First-principles data

Formula; Symmetry; Case; Theory; Remark; Result
amorphous InGaZnO4; -; "Zn atom (bonded to 5 O; 3.96 Å from the defect) at an O vacancy holding one H (charge -1; as H on metal; the missing O was bonded to 1 In and 2 Ga; nearest metals Ga at 1.7 Å, Ga at 1.8 Å, In at 2.4 Å, Zn at 2.8 Å and Zn at 3.2 Å)"; r2SCAN meta-GGA; "not checked against measurements; a learned potential made the glass; metals trap two of the electrons, and in HSE06 such forms are almost never as stable as charge +1; without the cell's charged background, about 0.2 eV higher per unit of positive charge; with the core hole its sign may differ"; "initial-state contribution to the Zn 1s binding energy shift from the average over Zn atoms in the defect-free film -0.08 eV; Zn 1s binding energy shift in the initial-state approximation, relative to the same atom without the defect -0.01 eV"
6L WS2 stack with AbA BcB CaC BcB CaC AbA stacking; -; stacking listed bottom to top, anions in uppercase; HSE06 on r2SCAN+rVV10 geometries; not checked against measurements; "VB edge position at Γ relative to E_vac on the upper side -5.575 eV; layer 1 character of the valence-band maximum (bottom layer = 1) 2 %; layer 2 character of the valence-band maximum (bottom layer = 1) 12 %; layer 3 character of the valence-band maximum (bottom layer = 1) 28 %; layer 4 character of the valence-band maximum (bottom layer = 1) 30 %; layer 5 character of the valence-band maximum (bottom layer = 1) 22 %"
cleavage of the Si–N bond of the silicon nitride cluster model Si(NH2)2(OH)-NHSiH3 by HF in aqueous solution; -; associative attack at 1 molar etchant, with 2 more water molecules included explicitly; ωB97M-V/C-PCM//B3LYP-D4; this method missed its lab check; "free energy of the pre-reaction complex with respect to the isolated reactants at 25 °C 4.3 kJ mol⁻¹; Gibbs free energy of the first transition state (Si-O bond formation) relative to the separated reactants at 25 °C 22.8 kJ mol⁻¹; free energy of intermediate 1 (adduct) at 25 °C with respect to the separated reactants 9.5 kJ mol⁻¹; ΔG(separated reactants → adduct Int2) at 25 °C -4.4 kJ mol⁻¹; ΔG(INT3, adduct) vs. separated reactants at 25 °C -26.7 kJ mol⁻¹; relative Gibbs energy of TS4 (Si-F bond forming, 25 °C, separated reactants = 0) 9.3 kJ mol⁻¹"
rutile SnO2; P42/mnm; Y on Sn's site, charge +1, spin 1, about C2v symmetry, nucleus: O with 2 Sn at 2.04 Å and 1 Y at 2.18 Å, 3.01 Å from the atom with the most spin, mean of 2 alike; PBEsol on HSE06 geometries; not a gapped ground state in this method; "isotropic ¹⁷O HFCC -1.02 MHz; electron–nuclear dipolar coupling constant T for ¹⁷O (A∥ = A_iso + 2T) -2.66 MHz; spin density integrated over the atom's Voronoi cell 0.044 electrons"
slab model of the tetragonal HfO2 (101) surface (P42/nmc, free-standing, 5 cation layers); -; Miller indices refer to a 3.6 × 3.6 × 5.2 Å cell, 4 O per 45 Å² cell on each surface replaced by 2 F each; r2SCAN+rVV10; "the same calculation in HSE06 missed its lab check; it may have no barrier to the lower form; only metastable; the k-mesh can miss a band edge"; IE from the bulk valence band edge (two-face mean) 8.28 eV
a shorted capacitor of polar (Pca21) Hf0.5Zr0.5O2 (001) between W(110) electrodes; -; 8 cation planes thick, ordered alloy, bcc W strained to fit the film, abrupt single-domain model, polarization counted from cubic fluorite, polarized from bottom to top, with one added H atom between cation planes 2 and 3 from the bottom, one per 79 Å², neutral cell, planes counted from the interface that the polarization points away from; r2SCAN+rVV10; not checked against measurements; "out-of-plane polar offset Δz(cation–anion) at cation plane 2 0.26 Å; out-of-plane polar offset Δz(cation–anion) at cation plane 3 0.33 Å; out-of-plane polar offset Δz(cation–anion) at cation plane 4 0.33 Å; out-of-plane polar offset Δz(cation–anion) at cation plane 5 0.33 Å; out-of-plane polar offset Δz(cation–anion) at cation plane 6 0.33 Å; out-of-plane polar offset Δz(cation–anion) at cation plane 7 0.34 Å"
O vacancy with added 2 F near the interface of SiO2 on Si(001) (model 3); -; 0.3 Å deep in Si, measured from interface 1; TASK; "one site in one model; one charge is only metastable; the same calculation in HSE06 missed its lab check"; (+2/+1) charge transition level above the Si VBM -0.54 eV
Cu; Fm-3m, #225; Co_Cu + C_i defect complex, 108-site cell, d_pair = 3.11 Å, 3 host neighbors in common, CN(C–Cu) = 6; r2SCAN meta-GGA; "not checked against measurements; a lower filling of the d orbitals may be missing"; E_b (positive if bound) -0.036 eV